Computed values

Crystal	Space group	Theory	Volume [Å^3/atom]
CaHfF6	Fm-3m	r²SCAN	19